α-cristobalite SiO2(101) with 4.9 single silanols per nm², band of the Si-O stretch of O bonded to Ge and Si (mixed with the Ge-O stretch of O bonded to Ge and Si; one mode per cell) at the reacting site after the step Ge-O-H* + Hf(NMe2)4 → Ge-O-Hf(NMe2)3* + HNMe2 (earlier: GeCl4 binds at O-H and loses Cl as HCl, then H2O replaces the grafted group's Cl with OH, releasing HCl (three times)), 1.6 nm² cell; r2SCAN+rVV10 (remark: not checked against measurements; the product may have lower forms); surface-normal component of the infrared intensity per cell: 180 km/mol
individual nickel adatom on the surface of monolayer 1T-PtS2; rev-vdW-DF2 (remark: the same calculation in r2SCAN+rVV10 missed its lab check on metal adatoms; the program warned about an electronic state); adatom adsorption energy E_ads (gas-phase atom as zero, negative if bound): -3.171 eV
zinc oxide, defect pair of N substituting for O and the O vacancy, charge +1, Cs symmetry, local vibrational mode: the 2nd highest of 3 found about its light atoms; RPBE at r2SCAN's lattice (remark: its lab check passed, but had no case like this; may lie within the host's longitudinal optical band); mode frequency (harmonic): 600 cm⁻¹
InGaZnO4 in a low-density amorphous state at 5.53 g/cm³, In atom (neighbours O at 2.07, 2.09, 2.14 and 2.27 Å; H at 1.98 Å; nearest metal Zn at 3.17 Å; 1.98 Å from the defect) at an O vacancy with one H 2.6 Å away (charge -1; as H on metal; the missing O was bonded to 2 In and 1 Zn; the metals nearest to the vacant site are In at 1.5 Å, In at 1.9 Å, Zn at 3.3 Å, Zn at 3.4 Å and Zn at 3.5 Å); HSE06 on r2SCAN geometries (remark: such values missed their lab check, which had only other elements; a learned potential made the glass; the structure isn't a minimum in HSE06; metals trap two of the electrons, and in HSE06 such forms are almost never as stable as charge +1); ¹¹⁵In quadrupolar coupling constant C_Q: -263 MHz; η (EFG): 0.41